Calculated properties

the reaction AlH(CH3)2* + ScBr3* → AlH(CH3)2Br* + ScBr2* on Al/Sc-terminated Al3Sc(111) / rev-vdW-DF2 (remark: the saddle is only one stage's, and another may be higher; DFT didn't follow the whole path) / stretched Sc-Br bond length in the TS geometry (bond breaking): 3.85 Å / length of the forming Al-Br bond in the transition state: 2.42 Å / ν‡ (magnitude of the imaginary frequency, fixed slab): 27 cm-1 / q_Bader(ads) at the TS: -0.79 e / ZPE correction to the forward barrier: 0.02 eV